Calculated properties

Q: What does rev-vdW-DF2 give for the band of the C-H stretch of CH2 bonded to C and Ru (the lower in wavenumber of 2 such; one mode per cell) at the reacting site after the step Pt(MeCp)Me3 → C9H15Pt* + H* (Pt(MeCp)Me3 dissociates at a C-H bond of the ring's methyl) on Ru(0001) + 1/4 ML O (hcp hollows, 2×2) (slab model with a cell area of 1.0 nm²) (remark: such values missed their lab check in r2SCAN+rVV10; the product may have lower forms)?
A: The ν̃_harm is 2893 cm^-1.

Q: What does DFT-PBEsol give for the band of the Hf-O stretch of O bonded to three Hf (mixed with the antisymmetric Hf-O stretch of O bonded to three Hf; the lower in wavenumber of 2 such; one mode per cell) at the reacting site after the step O-H* + O-HfCl3* → (O)2HfCl2* + HCl (earlier: HfCl4 binds at O-H and loses Cl as HCl; one surface proton had also moved) on hydroxylated monoclinic HfO2(001), with 7.6 bridging OH per nm² (1.1 nm² cell) (remark: such values missed their lab check in r2SCAN+rVV10; the product may have lower forms; less sure, as it couples to atoms that were held)?
A: The ν̃_harm is 397 cm^-1.

Q: What does r²SCAN+rVV10 give for the band of the bend of OH bonded to Si (the lower in wavenumber of 2 such; one mode per cell) at the reacting site before the step O-Ru(C5H5)* + H2O → O-Ru(OH)* + CpH (earlier: RuCp2 binds at O-H and loses Cp as CpH) on α-cristobalite SiO2(101) with 4.9 single silanols per nm² (1.6 nm² cell) (remark: such values missed their lab check in r2SCAN+rVV10)?
A: The ν̃_harm is 986 cm^-1.

Q: What does r²SCAN+rVV10 give for the band of the Si-Cl stretch of Cl bonded to Si (one mode per cell) at the reacting site before the step Cl* + H* → HCl(g) (with one atom from each of two neighbouring top atoms that aren't dimerised (SiH-Cl and SiH-H); each site atom also has an outer H) on otherwise hydrogen-saturated 2×1 silicon (001) surface (slab model with a cell area of 2.4 nm²)?
A: The ν̃_harm is 533 cm^-1 and the harmonic band position after H → D exchange is 525 cm^-1.

Q: What does DFT-PBEsol give for the band of the bend of CH bonded to two C and Pt (the 5th highest in wavenumber of 6 such; one mode per cell) at the reacting site after the step Pt(MeCp)Me3 → C9H15Pt* + H* (Pt(MeCp)Me3 dissociates at a C-H bond of the ring's methyl) on Ir(111), with a quarter layer of O in fcc hollows (2×2) (1.0 nm² cell) (remark: such values missed their lab check in r2SCAN+rVV10; the product may have lower forms)?
A: The ν̃_harm is 892 cm^-1.

Q: What does rev-vdW-DF2 give for the band of the scissor of BH2 bonded to B and N (2 modes per cell) at the reacting site after the step N-H* + B2H6 → N-B2H5* + H2 on β-Si3N4(0001) covered with NH2 (6.0 nm⁻²) and NH (6.0 nm⁻²) (slab model with a cell area of 1.5 nm²) (remark: such values missed their lab check in r2SCAN+rVV10; the product may have lower forms)?
A: The harmonic freq. (intensity-weighted avg.) is 1157 cm^-1.

Task: estimate the r²SCAN+rVV10 result for the band of the Si-Cl stretch of Cl bonded to Si (mixed with the Si-Si stretch of Si bonded to three Cl and Si; the higher in wavenumber of 2 such; one mode per cell) at the reacting site after the step O-Si(SiCl3)Cl2* + H2O → O-Si(SiCl3)Cl(OH)* + HCl (earlier: Si2Cl6 binds at O-H and loses Cl as HCl; SiCl3 = trichlorosilyl) on amorphous InGaZnO4 with 6.9 OH per nm² (1.2 nm² cell) (remark: such values missed their lab check in r2SCAN+rVV10; one small patch, and a learned potential made the glass; the product may have lower forms).
Answer: ν̃_harm 607 cm^-1 and harmonic band position after H → D exchange 603 cm^-1